Calculated properties

1. interstitial Al in amorphous Ru37Ta37N26, relaxed from the largest voids, mean over sites: PBEsol on r2SCAN geometries (remark: the same calculation in r2SCAN missed its lab check; a learned potential made the glass; single hops understate the barrier to diffusion) minimum single-hop barrier 1.29 eV, solution energy at the transition state of the lowest-barrier hop (bulk Al reference) 1.28 eV
2. zinc blende GeSi [No. 216], Mg hopping between interstitial positions, an ordered alloy, path: the lowest for long-range travel, charge +2: HSE06 (remark: not checked against measurements) diffusion barrier 0.93 eV, migration volume ΔV_m = ∂E_m/∂P 5.0 Å3, biaxial strain sensitivity of the activation energy for migration, (001) plane, tension positive -35 meV/%, smallest signed change in migration barrier per unit tensile strain over all orientations, uniaxial stress along [110] -38 meV/%, (∂E_m/∂ε)_max over orientations, uniaxial stress along [110], tension positive 5 meV/%
3. wurtzite OZn, Zn vacancy defect, in its lowest form at each charge: HSE06 (remark: not checked against measurements) relaxation volume in charge state -2 with the Fermi level at the valence band maximum 2.2 Å3, defect relaxation volume in charge state -2 at E_F = E_CBM -3.0 Å3, rate of change of the formation energy with equibiaxial tensile strain in (001), charge -2, Fermi level at the top of the valence band -24 meV/%, ∂E_form/∂ε for [100] uniaxial loading with free lateral relaxation, tensile strain positive, charge -2, Fermi energy at the VBM -7 meV/%
4. methylated amorphous SiO2 with 2.8 Si-CH3/nm² and 1.4 OH/nm² (model of SiOCH), reaction O-H* + CoCp2 → O-Co(C5H5)* + CpH (CoCp2 = bis(cyclopentadienyl)cobalt) at a full inhibitor layer of (dimethylamino)trimethylsilane (bound by SiMe3(NMe2) + H* → SiC3H9* + C2H7N; 0.7 per nm²), 1.45 nm² cell: r2SCAN+rVV10 (remark: one patch of a glass that a learned potential made; the slab may have a lower form) atoms-in-molecules (AIM) charge of the reacting O atom at the transition state -1.44 e, atoms-in-molecules (AIM) charge of the reacting H atom at the transition state 0.45 e, atoms-in-molecules (AIM) charge of the reacting Co atom at the transition state 0.92 e, atoms-in-molecules (AIM) charge of the reacting C atom at the transition state -0.19 e
5. interstitial Cl in amorphous In-Zn oxide (In:Zn = 5:1), at a site where it rests at charge -1 as a chloride ion, with Cl bonded to In at 2.56 Å, In at 2.76 Å, In at 2.94 Å, Fermi level at the conduction band minimum, against ½Cl2: HSE06 (relaxed in HSE06) (remark: a learned potential made the glass; not checked against measurements; one site in one model) energy of formation for charge state -1 -0.54 eV
6. clean W(110) surface, reaction HfCp(NMe2)3 → Hf(C5H5)(NMe2)2* + NMe2* (HfCp(NMe2)3 = (cyclopentadienyl)tris(dimethylamido)hafnium) at a full inhibitor layer of butanoic acid (bound by nPrCOOH → C4H7O* + O* + ½ H2; 4.0 per nm²), 1.48 nm² cell, gas at 10 Pa: transition-state theory on r2SCAN+rVV10 (remark: not checked against measurements; from a constrained structure, not a true saddle; the final products' energy is unknown; with estimated vibrations) log10 of the net rate per site in s⁻¹ at 150 °C, for this reaction in the absence of competing ones -36.6, log10 of the net rate per site in s⁻¹ at 250 °C, for this reaction in the absence of competing ones -31.0, log10 of the net rate per site in s⁻¹ at 350 °C, for this reaction in the absence of competing ones -27.1
7. bare GaN(10-10), etch step HF(g) → F (on 1 Ga) + H (on 1 N) (HF splitting its H-F bond, starting over Ga and N), 0.99 nm² cell: HSE06-D3(BJ)//r2SCAN+rVV10 (remark: not checked against measurements) E_rxn (product minus isolated reactants) -2.73 eV
8. CsCl-type CaPd: RPBE lattice constant a 3.593 angstrom [experiment: a = 3.518 Å (cP2)]
9. bare Ag(111), ordered monolayer of the thiol C8H18S (R-SH → RS* + ½ H2, R = octyl), 3.97 molecules per nm², 2 per cell: rev-vdW-DF2 (remark: not checked against measurements) surface work function prior to functionalisation 4.80 eV
10. H/Si(111), reaction SiHSiH3(g) + H* → SiH2(SiH3)* (insertion in a surface bond) at a surface Si atom, 1.15 nm² cell: HSE06-D3(BJ)//r2SCAN+rVV10 (remark: not checked against measurements; a structure isn't fully relaxed) energy change on going from the separated reactants to the product -3.17 eV
11. amorphous porous organosilicate (SiCOH) with a 2:3 molar ratio of methyl groups to silicon (Si27C18O45H54 structural model), one HCl molecule, at one cell's bottleneck, centred 2.37 Å from the nearest atom of the undisturbed glass, closest contact H to H 2.27 Å: transition-state theory on r2SCAN+rVV10 (remark: not checked against measurements; the glass is a bond-switching model; a lower path may be missing; uncertain by an order of magnitude or more; a real film may be far more permeable) log10 permeability coefficient (mol m⁻¹ s⁻¹ Pa⁻¹) for that cell at 200 °C, dilute gas -11.2, log10 permeability coefficient (mol m⁻¹ s⁻¹ Pa⁻¹) for that cell at 400 °C, dilute gas -11.7
12. reaction 4 Rh(s) + Si2H6(g) → 2 Rh2Si(s) + 3 H2(g): RPBE//rev-vdW-DF2 (remark: not checked against measurements) electronic reaction energy ΔE_r -4.35 eV, reaction free energy at 200 °C with each gas at 1 bar -5.38 eV, reaction free energy at 300 °C with each gas at 1 bar -5.56 eV, reaction free energy at 400 °C with each gas at 1 bar -5.76 eV